Computed values

Calculations on a surface Al atom (bonded to F and 3 N; 1.7 Å below the adsorbate-free surface's top heavy atom) beside intact adsorbed InMe3 on AlN(0001) with 3/4 ML of F (1 ML = one per top-layer Al atom) (coverage 1.00 per nm²) with r2SCAN ΔSCF on r2SCAN+rVV10 geometries (remark: its lab check passed, but had no case like this; the slab has an unscreened polarization field; partly dissociated, with a bond stretched by over 18%; the slab's own field lowers the top's lines by roughly 0.55 eV against the substrate's; at best metastable, as a reacted form is lower; a bond of the surface opens) yield a core-level Al 2p3/2 binding-energy shift (relative to the substrate's own line) of -0.48 eV and an initial-state part of the Al 2p3/2 shift (relative to the substrate's own line) of -0.87 eV.